First-principles data

Q: What does BEEF-vdW give for a (110)-oriented film of Mn2NbV (thickness of about 10 Å, with substitution of the outermost Mn by Re)?
A: The density of electronic states g(E) within roughly 0.2 eV on either side of the Fermi level is 0.824 states/eV per atom.

Task: estimate the LDA+U result for CuO2 (space group R-3m).
Answer: density of electronic states g(E) within roughly 0.2 eV on either side of the Fermi level 0.864 states/eV per atom and mean Fermi velocity ⟨v_F⟩ 2.375 10⁵ m/s

Task: estimate the DFT (PBEsol) result for a (100)-oriented film of AuIn3 (thickness of about 10 Å, with substitution of the outermost In by Ag) (remark: doubtful: the cells may differ in a second way, such as a distortion that only some of them made, so their differences needn't come from the stated change).
Answer: density of electronic states g(E) within roughly 0.2 eV on either side of the Fermi level 0.508 states/eV per atom

Q: What does hybrid DFT (HSE06) give for the CuPt2Si2Sr(10-10) surface (space group P-3m1) (14.4-Å-thick slab)?
A: The density of electronic states g(E) within roughly 0.2 eV on either side of the Fermi level is 0.333 states/eV per atom.

Q: What does r²SCAN+D3(BJ)-ATM give for the N4TiVZr2(11-20) surface (space group R3m) (7.7-Å-thick slab)?
A: The density of electronic states g(E) within roughly 0.2 eV on either side of the Fermi level is 0.507 states/eV per atom.

Q: What does hybrid DFT (HSE06) give for Al2GaHf3PdRh2 (space group Amm2)?
A: The density of electronic states g(E) within roughly 0.2 eV on either side of the Fermi level is 0.348 states/eV per atom.

Task: estimate the r²SCAN+rVV10 result for the HfMoO4(100) surface (space group Cmmm) (10.0-Å-thick slab).
Answer: density of electronic states g(E) within roughly 0.2 eV on either side of the Fermi level 0.323 states/eV per atom, electron spin polarization in an energy window around E_F 99.97 % and maximum atom-resolved spin moment 1.488 μ_B

Q: What does DFT-LDA give for CuRhSe4 (space group P2/m)?
A: The density of electronic states g(E) within roughly 0.2 eV on either side of the Fermi level is 0.245 states/eV per atom.

Task: estimate the vdW-DF2 result for the Cu8P(100) surface (space group I4/mmm) (3.8-Å-thick slab).
Answer: density of electronic states g(E) within roughly 0.2 eV on either side of the Fermi level 0.404 states/eV per atom

Q: What does GAM give for an atomically thin sheet of CoITe (space group Pmmn) (thickness 1 layer)?
A: The density of electronic states g(E) within roughly 0.2 eV on either side of the Fermi level is 0.535 states/eV per atom.

Q: What does optB88-vdW give for the (010) surface of V2Rh3 (space group Immm) (7.1 Å film)?
A: The density of electronic states g(E) within roughly 0.2 eV on either side of the Fermi level is 1.229 states/eV per atom.

Q: What does hybrid DFT (HSE06) give for Co4RuSi5 (space group P4/mmm)?
A: The density of electronic states g(E) within roughly 0.2 eV on either side of the Fermi level is 0.291 states/eV per atom.

Q: What does optB86b-vdW give for the (001) surface of Pd5Au2Zn2 (space group C2/m) (11.3 Å film)?
A: The density of electronic states g(E) within roughly 0.2 eV on either side of the Fermi level is 0.612 states/eV per atom.

Task: estimate the hybrid DFT (HSE06) result for the Mn4Nb5W(110) surface (space group P4/mmm) (8.7-Å-thick slab).
Answer: density of electronic states g(E) within roughly 0.2 eV on either side of the Fermi level 0.629 states/eV per atom, electron spin polarization in an energy window around E_F -15.65 % and maximum atom-resolved spin moment 3.757 μ_B

Task: estimate the DFT (r2SCAN) result for the (100) surface of V2AuS4 (space group Imm2) (4.7 Å film).
Answer: density of electronic states g(E) within roughly 0.2 eV on either side of the Fermi level 0.607 states/eV per atom

Q: What does hybrid DFT (HSE06) give for La4Se3Sn (space group I4/mmm)?
A: The density of electronic states g(E) within roughly 0.2 eV on either side of the Fermi level is 0.353 states/eV per atom.

Task: estimate the DFT (PBEsol) result for a (100)-oriented film of Ca2MgPt2 (thickness of about 9 Å, with substitution of the outermost Ca by Cd) (remark: doubtful).
Answer: density of electronic states g(E) within roughly 0.2 eV on either side of the Fermi level 0.368 states/eV per atom

Q: What does DFT (r2SCAN) give for Si2Te (space group Cmcm)?
A: The density of electronic states g(E) within roughly 0.2 eV on either side of the Fermi level is 0.080 states/eV per atom.

Q: What does r²SCAN+rVV10 give for the In2Ir(101) surface (space group I4/mcm) (6.4-Å-thick slab)?
A: The density of electronic states g(E) within roughly 0.2 eV on either side of the Fermi level is 0.467 states/eV per atom.

Task: estimate the hybrid DFT (HSE06) result for CoFeMnNi (space group I-4m2).
Answer: density of electronic states g(E) within roughly 0.2 eV on either side of the Fermi level 0.414 states/eV per atom, electron spin polarization in an energy window around E_F -50.00 % and maximum atom-resolved spin moment 3.663 μ_B

Task: estimate the DFT-LDA result for the (0001) surface of Ba3SrPt3 (space group R-3) (12.0 Å film).
Answer: density of electronic states g(E) within roughly 0.2 eV on either side of the Fermi level 0.490 states/eV per atom

Q: What does TM give for the (100) surface of SrZn2Al2 (space group I4/mmm) (6.3 Å film) (remark: doubtful)?
A: The density of electronic states g(E) within roughly 0.2 eV on either side of the Fermi level is 0.646 states/eV per atom.

Q: What does r²SCAN+D3(BJ) give for the C3HfTaV(110) surface (space group I4mm) (6.6-Å-thick slab)?
A: The density of electronic states g(E) within roughly 0.2 eV on either side of the Fermi level is 0.350 states/eV per atom.

Task: estimate the hybrid DFT (HSE06) result for a (001) film of Ca3Mg2In2 (about 10 Å thick (on the ordered crystal's own axes)).
Answer: density of electronic states g(E) within roughly 0.2 eV on either side of the Fermi level 0.482 states/eV per atom